Calculated properties

Ir (iridium) in Fm-3m, #225, cleavage along a (111) plane doped with Se at Ir sites, 3.91 Se atoms/nm² (1 per 4 primitive surface cells), charge-neutral supercell, cleaved between atomic layers 2.22 Å apart by PBEsol on rescaled r²SCAN geometries (remark: the same calculation in r2SCAN missed its lab check) → change in the relaxed work of separation per Se atom (its segregation energy from the crystal to the new surface, negative if it embrittles) -2.44 eV, relative change in the relaxed work of separation (from the pure crystal's) -28.9 %